PBEsol gives VIrCoNi in Pmmm an E_VRH of 398.8 GPa, a Poisson's ratio from the Hill-averaged bulk and shear moduli of 0.264, a polycrystalline longitudinal sound velocity of 6.204 km s⁻¹, a polycrystalline shear wave velocity of 3.515 km s⁻¹ and an elastic Debye temperature θ_D of 512.2 K.
PBEsol gives Rh5Co in P-3m1 an E_VRH of 409.9 GPa, a stiffness matrix element C11 of 532.5 GPa, a stiffness matrix element C12 of 173.7 GPa, a stiffness matrix element C13 of 141.7 GPa, a stiffness matrix element C33 of 541.8 GPa and a stiffness matrix element C44 of 141.6 GPa.
PBEsol predicts that MnWN₂ in P6₃/mmc has an E_VRH of 472.2 GPa, a stiffness matrix element C11 of 614.8 GPa, a stiffness matrix element C12 of 180.8 GPa, a stiffness matrix element C13 of 148.7 GPa, a stiffness matrix element C33 of 639.2 GPa and a stiffness matrix element C44 of 144.2 GPa.
PBEsol predicts that MnWP₂ in P6₃/mmc has an E_VRH of 337.0 GPa, a stiffness matrix element C11 of 330.3 GPa, a stiffness matrix element C12 of 116.0 GPa, a stiffness matrix element C13 of 157.0 GPa, a stiffness matrix element C33 of 383.5 GPa and a stiffness matrix element C44 of 205.7 GPa.
PBEsol gives Fe3InCd2 in P4/mmm an E_VRH of 122.5 GPa, a stiffness matrix element C11 of 209.1 GPa, a stiffness matrix element C12 of 47.29 GPa, a stiffness matrix element C13 of 94.54 GPa, a stiffness matrix element C33 of 144.3 GPa and a stiffness matrix element C44 of 69.22 GPa.